Calculated properties

[r²SCAN+rVV10] rhombohedral CrMnAsF (space group R3̄m): calculated VBM–CBM gap = 0.00 eV
[r²SCAN+rVV10] ScVWO7 (space group C2/m): mean atomic volume = 13.3 Å³ per atom
[r²SCAN+U, by a search for non-collinear orders] Ni2W2O9 (space group Cmc21): net magnetic moment (non-collinear calculation) = 0.00 μB per formula unit
[r²SCAN+rVV10] monoclinic calcium magnesium telluride (CaMg₄Te₅) (space group C2/m): mean atomic volume = 27.2 Å³ per atom
[r²SCAN+U] orthorhombic silver chromium vanadium oxide (AgCrVO₄) (space group Pmmn): magnetic moment per atom = 0.00 μ_B/atom
[r²SCAN+U] Li7Mn20O40 (space group P1): calculated band gap after complete Li removal = 1.85 eV
[r2SCAN] tetragonal Zr₃TaMoTc₃C₄ (space group P4mm): formation energy per atom = -0.61 eV atom⁻¹
[r²SCAN+rVV10] orthorhombic manganese titanium telluride (MnTiTe₂) (space group Pnnm): magnetic moment per atom = 0.00 μ_B/atom
[PBEsol] cubic Sc-Ni-Ga compound Sc₈Ni₅Ga₃ (space group Pm3̄m): mean atomic volume = 16.4 Å³ per atom
[r²SCAN+U] triclinic LaCu₃AlReTc₂O₁₂ (space group P1̄): elastic shear modulus = 104 GPa, elastic modulus (E) = 271 GPa
[r2SCAN] monoclinic Ti-Pt-Cu compound TiPtCu₂ (space group Pm): D_calc = 11.39 g/cm3, E_coh = 5.05 eV atom⁻¹, density of states at the Fermi energy = 0.299 per eV per atom
[r2SCAN] Y3Rh2Sb3 (space group Cmcm), (010) surface: work function = 3.12 eV
[r2SCAN] Zr3N (space group P6322), (11-20) surface: work function = 3.34 eV
[r²SCAN+rVV10] LaThC (space group P-3m1): mean atomic volume = 24.9 Å³ per atom
[r²SCAN+U+rVV10] triclinic MoBr₄Cl (space group P1̄): D_calc = 4.39 g/cm3, energy relative to competing phases = 132 meV/atom
[r²SCANh] orthorhombic palladium tungsten oxide (PdWO₄) (space group Cmmm): formation energy per atom = -1.52 eV atom⁻¹